Calculated properties

PBEsol + spin-orbit coupling + Boltzmann transport predicts that fcc Ir(110) roughened by a half-monolayer strip of its own atoms between two straight steps (step-step distance approx. 15.4 Å, in-plane cell area 84 Å²) (remark: the same calculation in r2SCAN missed its lab check) has a diffusivity of surface scattering, 1 - p (0 if perfectly specular) of 0.663, a surface-scattering contribution to the resistivity–thickness product per surface, thick-film limit, averaged over current directions of 4.87 μΩ cm nm, a size-effect resistivity increase × thickness for one surface (thick film, J ∥ [11̄0], J ∥ steps) of 3.16 μΩ cm nm and a (ρ − ρ_bulk)·t per surface of a thick film (current along [001], ⊥ steps) of 6.58 μΩ cm nm. PBEsol + Boltzmann transport predicts that flat, adsorbate-free Si-terminated (110) surface of C49-TiSi₂ (termination whose next layer down is (Ti) at a depth of 0.50 Å, minimal surface unit cell) (remark: the same calculation in r2SCAN missed its lab check on pure metals; a lower electronic state was found but not used) has a diffusivity of surface scattering, 1 - p (0 if perfectly specular) of 0.851, a surface-scattering contribution to the resistivity–thickness product per surface, thick-film limit, averaged over current directions of 46.36 μΩ cm nm, an excess resistivity × film thickness per surface, thick-film limit, for current flow along [001] of 24.81 μΩ cm nm, an excess resistivity × film thickness per surface, thick-film limit, for current flow along [11̄0] of 67.91 μΩ cm nm, a complement of the specularity parameter, 1 - p, before structural relaxation (0 for specular scattering) of 0.844 and a slope of film resistivity versus inverse thickness per surface, thick-film limit, if surface scattering were fully diffuse of 54.47 μΩ cm nm. PBEsol + Boltzmann transport predicts that bcc Mo(110) with one adsorbed Si atom per cell (112 Å² surface cell) (remark: the same calculation in r2SCAN missed its lab check) has a diffusivity of surface scattering, 1 - p (0 if perfectly specular) of 0.360, a surface-scattering contribution to the resistivity–thickness product per surface, thick-film limit, averaged over current directions of 3.69 μΩ cm nm, an excess resistivity × film thickness per surface, thick-film limit, for current flow along [001] of 4.42 μΩ cm nm, an excess resistivity × film thickness per surface, thick-film limit, for current flow along [11̄0] of 2.95 μΩ cm nm, a σd (diffuse scattering, per defect) of 28.3 Å² and a Δ(ρd) at 1 defect/nm², relative to the clean surface of 2.90 μΩ cm nm. PBEsol + Boltzmann transport predicts that CsCl-type NiAl(110) roughened by a compact island of about half a monolayer of its own atoms (surface unit cell of area 93 Å²) (remark: the same calculation in r2SCAN missed its lab check on pure metals) has a diffusivity of surface scattering, 1 - p (0 if perfectly specular) of 0.754, a surface-scattering contribution to the resistivity–thickness product per surface, thick-film limit, averaged over current directions of 10.37 μΩ cm nm, an excess resistivity × film thickness per surface, thick-film limit, for current flow along [001] of 8.30 μΩ cm nm and an excess resistivity × film thickness per surface, thick-film limit, for current flow along [11̄0] of 12.45 μΩ cm nm. PBEsol + Boltzmann transport gives Al-terminated θ-CuAl2(001) with 8.3 O atoms per nm², deposited at random and annealed (2-sample average, 144 Å² lateral cell) (remark: the same calculation in r2SCAN missed its lab check on pure metals) a diffusivity of surface scattering, 1 - p (0 if perfectly specular) of 0.700 and an excess resistivity × film thickness per surface, thick-film limit of 13.29 μΩ cm nm. r²SCAN + Boltzmann transport predicts that Si-terminated fluorite NiSi2(111) with one adsorbed Ni atom per cell (cut with its top layer 0.78 Å above the next (Ni) layer, 151 Å² surface cell) (remark: this method missed its lab check on pure metals) has a diffusivity of surface scattering, 1 - p (0 if perfectly specular) of 0.538, an excess resistivity × film thickness per surface, thick-film limit of 16.30 μΩ cm nm, a σd (diffuse scattering, per defect) of 6.4 Å² and a Δ(ρd) at 1 defect/nm², relative to the clean surface of 1.94 μΩ cm nm. r²SCAN + Boltzmann transport gives Si-terminated CaF2-type CoSi₂(111) with a single Ta atom adsorbed per surface supercell (termination whose next layer down is (Co) at a depth of 0.77 Å, periodic surface cell of 147 Å²) (remark: this method missed its lab check on pure metals) a diffusivity of surface scattering, 1 - p (0 if perfectly specular) of 0.649, an excess resistivity × film thickness per surface, thick-film limit of 12.25 μΩ cm nm, a σd (diffuse scattering, per defect) of 49.2 Å² and a Δ(ρd) at 1 defect/nm², relative to the clean surface of 9.29 μΩ cm nm. PBEsol + Boltzmann transport gives hcp Ru(10-10) roughened by 0.5 monolayer of its own atoms on random lattice sites (mean of 2 samples, cut with its top layer 0.78 Å above the next, 92 Å² surface cell) (remark: the same calculation in r2SCAN missed its lab check) a diffusivity of surface scattering, 1 - p (0 if perfectly specular) of 0.831, a surface-scattering contribution to the resistivity–thickness product per surface, thick-film limit, averaged over current directions of 5.63 μΩ cm nm, an excess resistivity × film thickness per surface, thick-film limit, for current flow along [12̄10] of 7.79 μΩ cm nm and an excess resistivity × film thickness per surface, thick-film limit, for current flow along [0001] of 3.49 μΩ cm nm.